First-principles data

Compound, Case, Functional, Remark, Shortest Ga-Se bond distance (Ga coordination number 6) [Å], Longest Ga–Se contact around Ga in 6-fold coordination [Å], Shortest In-Se bond distance (In coordination number 4) [Å], Longest In–Se contact around In in 4-fold coordination [Å]
an α-In2Se3-type monolayer of GaInSe3 (Se-Ga-Se-In-Se from the bottom), "the polar form is the one with its fourfold metal below, in the reversed form with its fourfold metal above, on the polar form's lattice", r²SCAN+rVV10, not checked against measurements, 2.56, 2.75, 2.51, 2.61